DFT results

According to optPBE-vdW, the In3 N5 Sc2 (11-20) surface [R3m] (3.5 Å film) (remark: doubtful: it includes the strain energy of another functional's geometry) has a surface formation energy of 1.44 J/m^2.
According to DFT (PBEsol), RuFeRhGa [F-43m] has a unit cell dimension a of 5.938 Å, a ρ of 10.46 g/cm3, an average distance from each atom to its closest neighbor of 2.571 Å and a separation of the closest pair of atoms of 2.571 Å.
According to DFT (PBEsol), a (010) film of Y6N5F (about 10 Å thick ({110} on the underlying cubic axes), with In for the outermost Y) has a WF of 4.41 eV.
At the hybrid DFT (HSE06) level, In6Al2N5P3 [Cm] shows a mean density of states in a window of roughly ±0.4 eV centred on EF of 0.022 states/eV per atom.